NdSBr (P21/c), (100) surface, ending in Br over Nd / r2SCAN+rVV10 / specific surface energy: 0.42 J/m2